According to rev-vdW-DF2, W(OH)(ads) → WO(ads) + H(ads) on the W(110) surface (remark: this method missed its lab check) has an activation barrier relative to the adsorbed reactant of 0.91 eV. At the rev-vdW-DF2 level, CpH(ads) → Cp(ads) + H(ads) on Ru(10$\bar{1}$1) (remark: this method missed its lab check) shows an activation barrier relative to the adsorbed reactant of 0.31 eV and a transition-state energy relative to the gas-phase reactant of -2.44 eV. According to rev-vdW-DF2, the reaction MoNCl* → MoN* + Cl* on Mo/N-terminated β-Mo2N(001) (remark: this method missed its lab check; the saddle has no imaginary mode on a rigid slab) has an activation barrier relative to the adsorbed reactant of 0.72 eV. At the rev-vdW-DF2 level, surface decomposition of CH$_3$C(C)CH$_2$* to CH$_3$C(C)CH* + H* on the Al termination of Al$_3$Ti(110) (remark: this method missed its lab check) shows an activation barrier relative to the adsorbed reactant of 1.25 eV. At the RPBE//rev-vdW-DF2 level, the reaction Rh(EtCp)(chd)* → Rh(chd)* + (EtCp)* on Rh(211) (chd: 1,3-cyclohexadiene) (remark: DFT didn't follow the whole path; the saddle is mainly another motion than the bond's breaking) shows an activation barrier relative to the adsorbed reactant of 0.08 eV and a transition-state energy relative to the gas-phase reactant of -0.37 eV. According to optB88-vdW//rev-vdW-DF2, the TaN(10$\bar{1}$1) surface reaction Ta(NH)I$_2$* → Ta(NH)I* + I* (ε phase, N-terminated slab) (remark: the same calculation in rev-vdW-DF2 missed its lab check) has an activation barrier relative to the adsorbed reactant of 0.28 eV. According to RPBE//rev-vdW-DF2, SiF$_3$N(CH$_3$)$_2$* → SiF$_2$N(CH$_3$)$_2$* + F* on Ni/Si-terminated NiSi(111) (remark: the saddle is mainly another motion than the bond's breaking; the reactant is unbound in this method, so this means little) has an activation barrier relative to the adsorbed reactant of 0.69 eV. At the r2SCAN+rVV10//rev-vdW-DF2 level, the reaction BHOC(CH3)(CHC(CH3)(O))* → acac* + BH* on Ir(111) (acac: acetylacetonate) (remark: the same calculation in rev-vdW-DF2 missed its lab check) shows an activation barrier relative to the adsorbed reactant of 0.69 eV. At the rev-vdW-DF2 level, CH$_2$C(ads) → CHC(ads) + H(ads) on the Pt(111) surface (remark: this method missed its lab check) shows an activation barrier relative to the adsorbed reactant of 1.50 eV. According to optB88-vdW//rev-vdW-DF2, the reaction OH* → H* + O* on Sc/Si-terminated ScSi(010) (axes c < a < b) (remark: the same calculation in rev-vdW-DF2 missed its lab check; the program warned about an electronic state) has an activation barrier relative to the adsorbed reactant of 1.20 eV. At the rev-vdW-DF2 level, the splitting of adsorbed C2 into 2 adsorbed carbon atoms on the aluminum-terminated (110) face of Al$_3$Ta (remark: this method missed its lab check; a much lower path may exist) shows an activation barrier relative to the adsorbed reactant of 2.26 eV. According to RPBE//rev-vdW-DF2, the reaction Si2* → 2 Si* on Ni-terminated δ-Ni2Si(100) (axes b < a < c) (remark: the saddle has no imaginary mode on a rigid slab) has an activation barrier relative to the adsorbed reactant of 0.43 eV. According to rev-vdW-DF2, the reaction CH2NH2* → CH2* + NH2* on Al/Rh-terminated RhAl(110) (remark: this method missed its lab check) has an activation barrier relative to the adsorbed reactant of 1.20 eV. At the RPBE//rev-vdW-DF2 level, TiF$_4$* → TiF$_3$* + F* on N/Ti-terminated TiN(100) shows an activation barrier relative to the adsorbed reactant of 1.87 eV and a transition-state energy relative to the gas-phase reactant of 0.23 eV. According to optB88-vdW//rev-vdW-DF2, HCOO(ads) → CO$_2$(ads) + H(ads) on the Mo(111) surface (remark: the same calculation in rev-vdW-DF2 missed its lab check; the path may rise further; only an estimate, as no saddle converged) has an activation barrier relative to the adsorbed reactant of 0.43 eV. At the RPBE//rev-vdW-DF2 level, the elementary step Si$_2$H$_6$* → SiH$_3$SiH$_2$* + H* on the Si termination of tetragonal MoSi$_2$(112) at 7.3 nm⁻² O precoverage (1.24 nm² surface supercell) (remark: the surface itself rearranges; the layer rearranges into a lower form than its reference; the layer has a lower arrangement that the search missed; counts from the reactant's rearranged layer; may include a further rebuilding of the surface; a lower path may have been missed; the reactant is unbound in this method, so this means little) shows an activation barrier relative to the adsorbed reactant of 0.50 eV. At the optB88-vdW//rev-vdW-DF2 level, the elementary step Al(CH$_2$CHCH$_2$)Cl* → AlCl* + CH$_2$CHCH$_2$* on NiAl(110) with mixed Al/Ni termination (remark: the same calculation in rev-vdW-DF2 missed its lab check; the saddle has no imaginary mode on a rigid slab) shows an activation barrier relative to the adsorbed reactant of 0.51 eV. At the RPBE//rev-vdW-DF2 level, surface decomposition of AlH(CH$_3$)$_2$* to Al(CH$_3$)$_2$* + H* on the Al termination of RuAl(100) shows an activation barrier relative to the adsorbed reactant of 1.00 eV and a transition-state energy relative to the gas-phase reactant of -0.28 eV. At the r2SCAN+rVV10//rev-vdW-DF2 level, the splitting of surface-bound Si$_2$H$_6$ into adsorbed SiH$_3$SiH$_2$ and one hydrogen adatom on the silicon-terminated (111) face of C54-structure TiSi$_2$ precovered with 8.8 extra silicon atoms per square nanometer (1.36 nm² surface supercell) (remark: the same calculation in rev-vdW-DF2 missed its lab check on clean surfaces' barriers) shows an activation barrier relative to the adsorbed reactant of 0.82 eV, a reverse barrier referenced to the products adsorbed separately of 1.63 eV and a transition-state energy relative to the gas-phase reactant of 0.48 eV. At the optB88-vdW//rev-vdW-DF2 level, the reaction Rh(CH2CHCH2)2* → Rh(CH2CHCH2)* + CH2CHCH2* on Si-terminated MnP-type RhSi(011) (axes b < a < c) (remark: the same calculation in rev-vdW-DF2 missed its lab check) shows an activation barrier relative to the adsorbed reactant of 0.44 eV. According to optB88-vdW//rev-vdW-DF2, the reaction Pt(MeCp)* → Pt(cyclo[C(CH2)CHCHCHCH])* + H* on Si-terminated PtSi(011) (axes b < a < c) (remark: the same calculation in rev-vdW-DF2 missed its lab check) has an activation barrier relative to the adsorbed reactant of 0.61 eV. At the r2SCAN+rVV10//rev-vdW-DF2 level, Ir(CH$_2$CHCH$_2$)(CO) dissociation into Ir(CH$_2$CHCH$_2$) and CO on the Si-terminated (011) surface of IrSi (lattice axes b < a < c) (remark: the same calculation in rev-vdW-DF2 missed its lab check; the barrier may be too low, as DFT didn't follow the whole path) shows an activation barrier relative to the adsorbed reactant of 0.89 eV. According to r2SCAN+rVV10//rev-vdW-DF2, the reaction CO* → C* + O* on Al-terminated θ-CuAl2(001) precovered with 10.9 O per nm² (1.46 nm² cell) (remark: the same calculation in rev-vdW-DF2 missed its lab check on clean surfaces' barriers; the surface itself rearranges; the layer rearranges into a higher form than its reference, and a lower one may exist; an adsorbed state may be short-lived; the layer has a lower arrangement that the search missed; the saddle has no imaginary mode on a rigid slab; may include a further rebuilding of the surface; the saddle is mainly another motion than the bond's breaking) has an activation barrier relative to the adsorbed reactant of 0.52 eV. According to r2SCAN+rVV10//rev-vdW-DF2, the surface reaction CpAl(CH$_3$CH(CH$_2$)CH$_3$)2(ads) → CpAl(CH$_3$CH(CH$_2$)CH$_3$)(ads) + CH$_3$CH(CH$_2$)CH$_3$(ads) on Al/Co-terminated CoAl(110) (remark: the same calculation in rev-vdW-DF2 missed its lab check; the slab's lower magnetic state isn't used) has an activation barrier relative to the adsorbed reactant of 0.36 eV and a transition-state energy relative to the gas-phase reactant of -3.16 eV.